Relaxed structures from a DFT study of interstitial In near the interface of amorphous HfO2 on amorphous In3GaZn2O8

They can include metastable forms and reference structures, such as a clean host or a free molecule. Learned potentials proposed many of the starting structures, and made any amorphous part.

A periodic cell (Ga10Hf40In31O160Zn20, charge +3), relaxed in r2SCAN:
261
Lattice="11 0 0 0 11 0 0 0 26.6804" pbc="T T T"
In 1.726 9.224 0.263
O 4.321 5.696 0.358
O 5.069 10.981 0.528
Ga 0.833 4.073 0.712
O 3.469 8.226 0.752
In 9.618 1.822 0.937
O 10.502 5.372 0.903
Zn 5.065 1.856 1.064
O 0.4 7.765 1.136
O 6.969 5.269 1.444
Zn 6.907 7.367 1.415
O 7.413 9.62 1.479
O 8.852 7.316 1.605
In 9.615 9.37 1.79
O 0.545 2.616 1.869
O 0.705 10.187 1.905
In 1.854 0.945 1.997
O 1.918 5.002 2.019
In 4.875 9.483 1.976
In 3.652 6.478 2.133
Zn 7.214 0.408 2.237
In 8.859 5.247 2.324
O 3.548 2.152 2.371
Ga 0.727 6.435 2.398
O 9.218 0.391 2.463
Zn 5.885 4.109 2.492
O 6.346 2.246 2.583
O 9.091 3.182 2.756
O 5.393 7.581 2.764
O 3.154 10.41 2.932
Zn 3.009 3.76 3.275
O 2.11 7.282 3.337
O 4.557 5.007 3.535
O 5.837 10.674 3.558
Zn 4.339 0.888 3.736
O 10.515 5.869 3.657
In 1.573 9.224 3.676
In 10.97 3.456 3.886
O 10.283 9.099 3.9
Zn 7.712 2.424 3.995
O 0.718 1.321 4.104
O 7.894 5.662 4.232
In 9.982 0.172 4.45
In 9.254 7.389 4.64
In 5.806 6.629 4.651
O 1.877 3.763 4.867
O 7.313 8.129 4.935
O 8.06 0.73 5.003
O 3.614 1.378 5.412
In 6.716 9.997 5.357
O 9.825 3.767 5.584
O 7.09 3.134 5.735
O 3.903 6.962 5.73
O 1.899 9.288 5.723
Ga 8.102 4.695 5.844
In 1.646 1.486 5.99
In 2.702 5.275 6.079
O 10.835 0.207 6.394
O 6.335 5.555 6.352
O 4.825 9.725 6.427
O 9.922 7.966 6.537
Ga 3.381 8.525 6.535
Zn 0.316 9.281 6.83
Ga 4.28 0.445 6.855
Zn 5.511 3.644 6.912
In 7.687 1.49 7.034
O 1.051 5.651 7.253
O 7.63 10.394 7.251
O 5.585 1.608 7.378
In 10.669 4.103 7.532
O 3.809 4.311 7.53
O 8.831 5.338 7.498
O 1.017 2.444 7.797
O 2.757 0.386 7.867
Ga 9.245 7.067 7.933
O 9.242 2.465 8.005
Zn 6.32 6.185 8.116
O 2.782 8.224 8.292
In 10.61 0.848 8.375
Zn 1.56 6.728 8.734
O 0.332 9.833 8.73
O 6.316 4.274 8.815
O 7.618 7.581 8.786
In 7.064 9.658 9.056
Zn 2.351 2.037 9.157
O 10.583 7.134 9.29
Zn 5.472 1.425 9.376
O 7.354 1.551 9.483
In 2.549 9.919 9.494
In 8.127 3.642 9.568
In 4.271 4.613 9.586
O 5.238 10.479 9.647
O 10.206 4.401 9.733
O 5.21 6.585 9.815
O 4.08 2.567 9.872
Ga 10.388 8.891 10.11
O 8.854 9.995 10.183
O 2.548 5.959 10.266
O 10.501 1.169 10.397
O 2.325 0.626 10.622
Ga 9.902 5.974 10.811
In 6.972 7.002 10.903
In 8.488 0.908 11.046
O 1.77 3.155 11.079
O 8.086 5.333 11.127
O 0.863 9.229 11.219
In 3.811 7.284 11.307
In 10.759 3.052 11.404
O 9.311 7.689 11.357
O 6.647 9.01 11.409
O 3.567 9.268 11.415
O 8.673 2.9 11.605
Ga 5.162 10.217 11.567
Zn 0.769 0.248 11.735
In 3.499 1.998 11.881
O 4.064 4.272 11.961
In 2.026 4.935 12.114
O 5.315 0.965 12.248
O 10.895 5.329 12.257
In 8.476 9.184 12.536
O 5.521 6.789 12.629
O 7.876 0.273 12.899
Zn 8.071 4.207 12.854
O 10.954 1.545 12.97
In 0.951 8.501 13.134
Ga 5.051 5.094 13.233
O 2.523 6.761 13.15
O 10.225 9.899 13.372
O 2.537 0.967 13.518
O 6.392 3.97 13.703
O 5.232 9.906 13.685
O 1.305 3.924 13.935
Zn 5.96 8.104 14.064
Hf 6.308 0.511 14.247
Zn 9.608 0.821 14.189
O 10.66 7.427 14.312
O 7.909 8.121 14.307
Zn 3.371 10.394 14.29
O 9.079 4.641 14.432
Hf 10.945 5.483 14.464
Hf 1.185 2.078 14.636
O 2.284 8.78 14.734
O 4.313 5.25 14.94
O 5.048 1.905 15.059
Hf 3.113 6.953 15.336
O 10.343 2.346 15.446
In 9.72 9.222 15.396
O 8.244 10.997 15.372
Zn 8.246 6.557 15.475
Hf 5.768 3.816 15.7
O 4.888 7.937 15.657
O 0.34 10.59 15.652
O 1.499 5.818 15.854
O 7.454 2.54 16.138
O 2.393 2.351 16.235
O 5.929 10.805 16.221
O 6.957 5.314 16.33
O 9.96 5.796 16.33
O 3.162 10.75 16.25
Hf 9.174 3.718 16.435
Hf 1.598 9.666 16.823
Hf 4.378 1.195 16.915
O 7.658 7.859 17.024
Hf 5.797 8.876 17.215
Hf 7.784 0.755 17.275
O 4.747 3.318 17.336
O 2.479 7.759 17.275
O 10.644 8.217 17.282
O 0.071 3.968 17.568
Hf 0.584 6.312 17.662
O 9.421 10.533 17.711
Hf 1.954 3.237 17.942
O 9.228 1.976 18.149
O 8.517 4.474 18.205
Hf 7.026 5.918 18.337
O 5.984 1.201 18.366
O 5.301 7.332 18.405
Hf 8.947 8.683 18.493
O 4.46 9.845 18.494
O 7.185 9.896 18.551
O 1.314 10.582 18.573
O 3.356 1.843 18.695
O 2.114 5.116 18.697
O 0.865 2.034 19.132
Hf 10.47 0.471 19.247
Hf 9.986 3.583 19.436
O 5.913 4.784 19.367
Hf 3.615 8.089 19.444
Hf 5.242 2.94 19.491
O 10.621 5.819 19.472
O 8.245 7.053 19.532
O 1.482 7.674 19.739
O 9.998 9.386 20.049
Hf 2.487 0.63 20.141
Hf 5.879 10.642 20.066
O 6.823 2.413 20.541
Hf 1.492 5.719 20.646
O 3.603 6.48 20.636
O 4.507 0.984 20.746
O 9.787 1.856 20.667
O 8.692 4.431 20.736
O 2.713 9.66 20.78
O 5.054 8.961 20.903
O 0.603 0.123 21.032
O 0.442 3.929 21.007
O 4.268 3.629 21.159
Hf 9.267 6.269 21.193
Hf 0.704 9.012 21.237
O 7.331 10.592 21.372
O 2.267 1.881 21.742
O 0.089 6.918 21.871
Hf 7.469 3.455 22.043
Hf 0.271 2.079 22.097
O 8.035 7.574 22.112
Hf 4.379 5.442 22.233
O 6.391 5.173 22.399
O 2.234 5.581 22.532
Hf 3.892 9.088 22.636
Hf 4.136 2.107 22.68
Hf 8.207 9.489 22.689
O 1.957 8.501 22.849
O 10.22 9.345 22.824
O 8.827 5.314 23.088
O 4.191 10.988 23.131
O 6.176 2.317 23.274
O 8.91 2.555 23.268
O 4.789 7.319 23.28
O 4.022 4.011 23.635
O 0.589 0.633 23.733
O 0.445 3.21 23.797
Hf 7.229 6.561 23.826
Hf 1.347 6.803 23.848
O 7.246 8.621 24.268
O 8.609 10.883 24.271
Hf 9.737 4.149 24.534
O 3.214 1.796 24.574
Hf 7.514 1.664 24.698
Hf 10.502 10.208 24.715
O 6.127 0.152 24.934
O 10.909 5.864 24.904
O 3.729 9.154 24.878
O 5.736 5.751 25.024
O 2.797 6.25 25.063
Hf 4.121 0.08 25.281
Hf 1.175 1.855 25.273
O 0.575 8.454 25.254
O 8.046 3.481 25.478
O 8.38 6.265 25.506
Hf 3.873 4.271 25.608
Hf 4.469 7.338 25.627
Hf 7.271 9.854 26.086
O 10.835 0.538 26.214
O 10.598 3.096 26.173
O 9.281 9.12 26.229
O 5.32 3.104 26.335
O 2.17 3.48 26.278
Zn 6.771 4.649 26.316
Hf 10.024 7.083 26.353
O 2.376 0.277 26.51
O 6.032 8.255 26.563
O 7.904 0.945 26.669

A periodic cell (Ga10Hf40In31O160Zn20, charge +3), relaxed in r2SCAN:
261
Lattice="11 0 0 0 11 0 0 0 26.6804" pbc="T T T"
O 4.36 5.732 0.346
In 1.736 9.262 0.291
O 5.086 0.007 0.524
O 3.482 8.256 0.738
Ga 0.831 4.103 0.757
O 10.501 5.405 0.91
In 9.611 1.856 0.956
Zn 5.046 1.885 1.081
O 0.414 7.787 1.147
O 6.99 5.309 1.427
Zn 6.908 7.396 1.438
O 7.411 9.65 1.485
O 8.857 7.349 1.61
In 9.609 9.407 1.788
O 0.57 2.638 1.92
O 0.692 10.221 1.909
In 1.851 0.971 2.024
O 1.941 5.06 1.997
In 4.86 9.506 1.973
In 3.655 6.505 2.125
Zn 7.199 0.425 2.24
In 8.873 5.253 2.312
O 3.557 2.167 2.406
Ga 0.734 6.458 2.424
O 9.216 0.418 2.462
O 6.401 2.276 2.492
Zn 5.915 4.126 2.461
O 9.125 3.197 2.748
O 5.387 7.61 2.768
O 3.128 10.416 2.925
Zn 3.014 3.797 3.289
O 2.114 7.332 3.326
O 4.587 5.015 3.481
O 5.787 10.712 3.539
O 10.508 5.879 3.666
In 1.54 9.251 3.687
Zn 4.257 0.875 3.796
Zn 7.738 2.41 3.919
O 10.264 9.094 3.877
In 10.979 3.414 3.955
O 0.702 1.282 4.21
O 7.879 5.621 4.209
In 9.949 0.144 4.465
In 5.768 6.575 4.648
In 9.227 7.376 4.597
O 1.847 3.894 4.804
O 8.005 0.681 4.917
O 7.281 8.073 4.927
In 6.655 9.941 5.299
O 3.5 1.367 5.453
O 7.024 3.085 5.617
O 9.774 3.628 5.627
O 3.842 6.902 5.664
O 1.878 9.333 5.741
Ga 8.073 4.629 5.8
In 1.537 1.218 6.17
In 2.61 5.261 6.164
O 6.295 5.475 6.335
O 4.768 9.71 6.335
O 10.661 0.08 6.461
O 9.916 7.93 6.484
Ga 3.373 8.47 6.479
Ga 4.254 0.418 6.839
Zn 5.467 3.575 6.77
In 7.621 1.447 6.89
Zn 0.3 9.21 6.866
O 7.499 10.373 7.194
O 5.565 1.563 7.388
O 3.797 4.178 7.449
O 8.773 5.288 7.415
O 1.023 5.514 7.445
In 10.565 3.979 7.622
Ga 9.107 7.038 7.815
O 2.747 0.341 7.882
O 0.83 2.249 7.911
O 9.047 2.319 8.066
Zn 6.451 6.02 8.127
O 2.89 8.088 8.23
In 10.284 0.605 8.493
O 7.562 7.575 8.728
O 6.358 4.035 8.755
O 0.477 9.808 8.766
Zn 1.513 6.732 8.87
In 7.007 9.685 9.046
Zn 2.204 1.917 9.242
O 10.345 6.965 9.179
Zn 5.389 1.296 9.362
In 2.662 9.79 9.44
In 4.36 4.438 9.452
O 4.97 10.37 9.611
O 7.245 1.211 9.743
In 8.016 3.328 9.731
O 9.055 10.038 9.738
O 10.036 4.22 9.769
O 5.412 6.358 9.796
O 3.984 2.447 9.883
Ga 10.439 8.726 9.993
O 2.731 5.693 10.166
O 10.321 1.221 10.494
O 1.204 8.053 10.494
O 2.374 0.426 10.728
Ga 9.833 5.908 10.71
In 3.974 7.146 11.025
In 7.125 7.108 10.972
O 6.694 9.116 11.146
O 1.604 2.901 11.173
O 8.075 5.306 11.195
In 8.431 0.544 11.268
O 9.323 7.762 11.334
Zn 0.684 0.43 11.546
O 3.53 9.054 11.496
In 10.571 3.053 11.556
Ga 5.136 10.075 11.57
O 8.503 2.699 11.799
In 3.563 1.891 11.916
In 2.056 4.766 11.941
O 4.048 4.011 12.095
O 10.919 5.294 12.106
O 5.402 0.839 12.292
O 5.494 6.678 12.535
In 1.412 8.035 12.501
O 0.177 9.788 12.484
Zn 8.013 4.231 12.91
O 2.683 6.461 13.111
In 9.281 8.843 13.152
O 8.243 10.765 13.161
O 10.961 1.398 13.263
Ga 4.985 5.033 13.256
O 5.391 9.71 13.581
O 2.6 1.218 13.705
O 10.822 7.518 13.84
O 6.39 4.047 13.855
O 1.251 4.105 13.865
Zn 6.009 7.902 13.991
In 1.434 10.556 14.042
O 7.872 7.675 14.067
Hf 6.31 0.41 14.248
Hf 10.912 5.633 14.338
O 2.392 8.707 14.339
O 9.231 4.514 14.392
Zn 9.646 0.72 14.721
Hf 1.156 2.397 14.684
O 4.29 5.251 14.996
Zn 3.99 9.687 14.983
O 5.202 1.91 15.176
Hf 3.064 6.868 15.239
O 7.918 0.44 15.547
O 0.042 10.408 15.518
O 10.412 2.358 15.674
Zn 8.273 6.762 15.656
O 4.834 7.943 15.652
Hf 5.791 3.892 15.836
O 1.452 5.826 15.78
O 5.508 10.602 16.047
O 9.986 5.973 16.22
O 2.789 10.705 16.206
O 2.379 2.392 16.269
O 7.482 2.86 16.447
Hf 9.261 3.881 16.449
O 6.896 5.493 16.395
Hf 4.181 1.187 16.839
Hf 1.166 9.613 17.026
O 2.273 7.849 17.086
O 7.623 7.955 17.113
Hf 5.8 8.902 17.283
Hf 7.792 1.026 17.45
O 4.529 3.391 17.353
O 0.149 4.124 17.565
Hf 0.602 6.368 17.645
O 10.668 8.228 17.57
O 9.444 10.739 17.826
Hf 2.032 3.338 17.988
O 5.864 1.262 18.237
O 8.668 4.734 18.188
O 9.256 2.172 18.283
Hf 7.084 6.013 18.385
O 5.265 7.388 18.459
Hf 8.952 8.849 18.498
O 4.434 9.909 18.517
O 7.14 10.059 18.517
O 3.304 1.825 18.692
O 2.165 5.226 18.713
O 1.217 10.68 18.664
O 0.861 2.189 19.196
O 5.975 4.758 19.285
Hf 10.425 0.634 19.385
Hf 5.195 2.975 19.458
Hf 10.07 3.755 19.475
O 10.693 5.918 19.51
O 8.291 7.206 19.564
Hf 3.68 8.207 19.573
O 1.579 7.807 19.794
O 9.964 9.516 20.128
Hf 5.87 10.758 20.078
Hf 2.458 0.732 20.215
O 6.824 2.359 20.438
O 8.662 4.553 20.696
Hf 1.546 5.84 20.676
O 3.669 6.542 20.684
O 4.488 1.076 20.756
O 9.765 2.041 20.775
O 5.062 9.064 20.944
O 2.717 9.795 20.856
O 0.582 0.25 21.12
O 0.464 4.068 21.076
O 4.311 3.703 21.155
Hf 9.303 6.369 21.206
Hf 0.702 9.118 21.279
O 7.328 10.648 21.37
O 2.272 2.003 21.789
Hf 7.507 3.432 21.95
O 0.13 7.027 21.881
O 8.038 7.637 22.12
Hf 0.275 2.215 22.178
Hf 4.434 5.505 22.279
O 6.449 5.176 22.389
O 2.272 5.667 22.557
Hf 4.148 2.185 22.706
Hf 3.895 9.173 22.704
Hf 8.224 9.549 22.692
O 1.968 8.588 22.888
O 10.236 9.399 22.86
O 8.906 5.404 23.079
O 4.186 0.079 23.152
O 6.206 2.359 23.222
O 8.916 2.647 23.281
O 4.819 7.388 23.289
O 4.041 4.066 23.649
O 0.584 0.72 23.771
Hf 7.28 6.593 23.824
O 0.452 3.31 23.867
Hf 1.363 6.873 23.875
O 7.289 8.664 24.279
O 8.624 10.951 24.259
O 3.223 1.877 24.605
Hf 9.716 4.246 24.586
Hf 7.522 1.72 24.697
Hf 10.507 10.271 24.745
O 6.134 0.207 24.924
O 10.945 5.929 24.939
O 3.771 9.22 24.887
O 5.763 5.797 24.996
O 2.817 6.306 25.075
Hf 4.13 0.154 25.305
Hf 1.176 1.91 25.322
O 0.592 8.52 25.276
O 8.041 3.518 25.507
O 8.428 6.247 25.496
Hf 3.859 4.307 25.626
Hf 4.502 7.378 25.623
Hf 7.27 9.904 26.091
O 10.592 3.137 26.214
O 9.282 9.163 26.231
O 10.845 0.581 26.251
O 5.306 3.128 26.332
O 2.17 3.524 26.317
Zn 6.746 4.683 26.314
Hf 10.041 7.133 26.378
O 2.386 0.325 26.529
O 7.92 0.969 26.649
O 6.057 8.283 26.563

A periodic cell (Ga10Hf40In31O160Zn20, net moment 1 μB), relaxed in r2SCAN:
261
Lattice="11 0 0 0 11 0 0 0 26.6804" pbc="T T T"
O 4.356 5.738 0.315
In 1.73 9.244 0.265
O 5.078 10.998 0.498
Ga 0.835 4.074 0.734
O 3.488 8.257 0.706
In 9.626 1.824 0.944
O 10.492 5.37 0.875
Zn 5.064 1.861 1.091
O 0.428 7.752 1.104
O 7.006 5.293 1.407
Zn 6.909 7.378 1.406
O 7.411 9.656 1.468
O 8.859 7.335 1.551
In 9.613 9.376 1.784
O 0.582 2.597 1.891
O 0.695 10.193 1.886
In 1.869 0.94 2.009
O 1.946 5.052 1.95
In 4.856 9.51 1.959
In 3.658 6.502 2.096
Zn 7.222 0.396 2.324
In 8.886 5.251 2.319
O 3.571 2.14 2.426
Ga 0.743 6.444 2.406
O 9.235 0.39 2.457
O 6.439 2.266 2.473
Zn 5.931 4.112 2.451
O 9.147 3.186 2.73
O 5.39 7.607 2.727
O 3.119 10.395 2.936
Zn 3.028 3.794 3.276
O 2.121 7.33 3.298
O 4.596 5.019 3.446
O 5.763 10.7 3.542
O 10.507 5.901 3.642
In 1.524 9.236 3.712
Zn 4.223 0.847 3.856
Zn 7.752 2.456 3.932
O 10.262 9.063 3.879
In 10.989 3.365 3.969
O 0.691 1.25 4.25
O 7.885 5.61 4.214
In 9.934 0.105 4.494
In 5.758 6.592 4.627
In 9.229 7.358 4.648
O 1.839 3.962 4.749
O 7.986 0.687 4.891
O 7.28 8.096 4.853
In 6.622 9.932 5.321
O 3.495 1.301 5.528
O 7.002 3.113 5.627
O 9.763 3.669 5.613
O 3.829 6.934 5.659
Ga 8.059 4.654 5.845
O 1.829 9.331 5.779
In 1.529 1.042 6.22
In 2.566 5.299 6.161
O 6.316 5.544 6.326
O 4.758 9.695 6.39
Ga 3.343 8.479 6.525
O 10.617 10.986 6.511
O 9.895 7.834 6.559
Zn 5.442 3.607 6.801
In 7.598 1.44 6.864
Ga 4.263 0.4 6.963
Zn 0.267 9.125 6.969
O 7.45 10.374 7.21
O 5.567 1.59 7.43
O 3.761 4.225 7.428
O 8.777 5.194 7.528
O 0.974 5.527 7.451
In 10.607 3.922 7.605
O 2.71 0.243 7.927
O 0.817 2.185 7.902
Ga 9.14 6.952 7.941
O 9.044 2.3 8.017
Zn 6.229 6.135 8.113
O 2.825 8.077 8.255
In 10.241 0.571 8.538
O 6.232 4.16 8.695
O 7.535 7.492 8.728
O 0.372 9.71 8.886
Zn 1.455 6.687 8.96
In 6.936 9.534 9.025
Zn 2.129 1.894 9.306
O 10.398 7.023 9.324
Zn 5.462 1.378 9.432
In 8.009 3.57 9.515
In 4.248 4.438 9.482
In 2.525 9.743 9.537
O 5.046 10.456 9.58
O 8.887 10.096 9.722
O 10.038 4.212 9.797
O 5.225 6.448 9.789
O 3.945 2.424 9.865
O 7.24 1.685 9.967
O 2.62 5.563 10.211
Ga 10.291 8.818 10.22
O 10.319 1.203 10.515
O 2.244 0.422 10.719
O 1.539 7.936 10.675
Ga 9.803 5.896 10.803
In 3.686 7.224 11.004
O 7.987 5.181 11.115
In 6.939 6.993 11.056
O 6.569 9.006 11.116
In 8.412 0.634 11.246
O 1.63 2.929 11.153
O 9.083 7.627 11.334
Ga 5.155 10.124 11.53
In 10.611 3.009 11.559
O 3.561 9.19 11.636
Zn 0.665 0.298 11.761
In 3.486 1.883 11.908
O 10.789 9.57 11.94
O 4.016 3.998 12.126
In 2.026 4.748 12.1
O 5.353 0.874 12.25
O 10.85 5.17 12.176
O 8.656 2.602 12.366
O 5.259 6.727 12.499
In 1.352 8.292 12.746
Zn 8.009 4.379 12.913
O 7.847 10.668 12.934
O 10.92 1.383 13.171
In 9.093 8.721 13.165
Ga 4.921 5.073 13.251
O 2.53 6.521 13.258
O 2.641 0.98 13.616
O 5.232 9.819 13.724
O 6.375 4.13 13.811
O 7.632 7.372 13.829
O 10.773 7.362 13.78
Zn 5.848 7.991 13.949
O 1.235 3.86 13.956
Hf 6.341 0.429 14.131
Zn 9.239 1.936 14.094
Zn 3.389 10.319 14.265
Hf 0.027 5.524 14.398
O 9.166 4.667 14.457
Hf 1.172 1.933 14.716
O 2.235 8.758 14.673
O 4.312 5.287 15.018
O 5.229 1.961 15.131
O 8.185 0.743 15.241
Hf 3.138 6.96 15.319
In 9.786 10.175 15.335
Zn 8.272 6.709 15.488
O 0.68 0.006 15.64
O 10.375 2.542 15.594
O 4.908 7.958 15.677
Hf 5.803 3.935 15.776
O 1.52 5.883 15.885
O 2.481 2.326 16.249
O 6.074 10.8 16.19
O 10.02 6.009 16.291
O 3.324 10.653 16.277
O 7.477 2.881 16.443
O 6.982 5.464 16.406
Hf 9.245 3.976 16.488
Hf 1.644 9.685 16.81
Hf 4.377 1.251 16.851
O 7.673 7.997 16.975
Hf 5.827 8.966 17.165
Hf 7.765 0.999 17.265
O 2.576 7.82 17.307
O 4.631 3.457 17.36
O 10.861 8.347 17.391
O 9.471 10.679 17.489
O 0.148 4.109 17.599
Hf 0.66 6.435 17.676
Hf 2.061 3.329 17.903
O 5.964 1.308 18.306
O 9.257 2.051 18.254
O 8.643 4.669 18.279
Hf 9.039 8.8 18.35
Hf 7.077 6.048 18.357
O 5.384 7.421 18.447
O 4.537 9.911 18.532
O 1.389 10.651 18.535
O 7.283 10.041 18.56
O 3.392 1.903 18.695
O 2.204 5.194 18.721
O 0.919 2.125 19.088
Hf 10.52 0.574 19.203
Hf 10.089 3.671 19.449
O 5.999 4.838 19.354
Hf 3.689 8.152 19.431
Hf 5.254 3.022 19.46
O 10.709 5.885 19.51
O 8.383 7.206 19.477
O 1.541 7.737 19.755
O 10.042 9.557 19.942
Hf 5.943 10.711 20.044
Hf 2.546 0.686 20.116
O 6.858 2.455 20.491
Hf 1.559 5.782 20.643
O 4.558 1.051 20.733
O 9.865 1.919 20.684
O 3.672 6.561 20.661
O 8.768 4.486 20.759
O 2.767 9.721 20.765
O 5.123 9.038 20.919
O 0.667 0.195 20.994
O 0.524 3.982 21.024
O 4.308 3.699 21.148
Hf 9.324 6.341 21.161
Hf 0.742 9.091 21.193
O 7.348 10.682 21.41
O 2.32 1.936 21.726
O 0.125 6.986 21.875
Hf 7.507 3.486 21.999
Hf 0.333 2.132 22.096
O 8.051 7.614 22.073
Hf 4.422 5.498 22.249
O 6.437 5.206 22.378
O 2.279 5.642 22.534
Hf 3.928 9.144 22.614
Hf 4.174 2.154 22.665
Hf 8.231 9.526 22.663
O 1.982 8.569 22.818
O 10.249 9.402 22.765
O 4.211 0.042 23.113
O 8.885 5.378 23.081
O 6.21 2.357 23.241
O 8.937 2.606 23.25
O 4.827 7.371 23.272
O 4.051 4.048 23.631
O 0.627 0.667 23.715
O 0.466 3.249 23.808
Hf 7.279 6.591 23.808
Hf 1.365 6.869 23.833
O 8.647 10.917 24.229
O 7.299 8.649 24.251
Hf 9.751 4.196 24.537
O 3.234 1.837 24.56
Hf 7.553 1.687 24.662
Hf 10.529 10.239 24.686
O 3.767 9.198 24.845
O 6.152 0.181 24.903
O 10.948 5.9 24.892
O 5.772 5.782 24.984
O 2.819 6.3 25.04
O 0.6 8.494 25.225
Hf 4.142 0.119 25.267
Hf 1.193 1.879 25.276
O 8.051 3.506 25.453
O 8.416 6.26 25.482
Hf 3.869 4.303 25.605
Hf 4.504 7.375 25.592
Hf 7.295 9.893 26.078
O 10.858 0.549 26.187
O 10.607 3.101 26.177
O 9.3 9.145 26.2
O 2.173 3.503 26.275
Zn 6.768 4.663 26.294
Hf 10.04 7.103 26.349
O 5.297 3.132 26.35
O 2.395 0.305 26.497
O 6.068 8.277 26.528
O 7.953 0.955 26.603
